Formula & Space group & Case & Theory & Remark & a$_{iso}$(²⁷Al) [MHz] & b(²⁷Al) = (A$_{∥}$ − A$_{iso}$)/2 [MHz] \\
\hline
w-AlN & - & Ge on the N site, charge 0, spin 1/2, about C1 symmetry, nucleus: Al with 3 N at 1.85 to 1.89 Å and 1 Ge at 2.27 Å, 2.27 Å from the atom with the most spin & PBEsol on HSE06 geometries & the isotropic part lacks core polarization & 63.4 & 12.5 \\
α-Al2O3 & R-3c & Si on Al's site next to a vacancy of Al, charge -1, spin 1/2, about C1 symmetry, nucleus: Al with 6 O at 1.91 to 1.93 Å, part of the defect, 3.75 Å from the atom with the most spin & r2SCAN on HSE06 geometries & the isotropic part lacks core polarization & -0.58 & 0.32 \\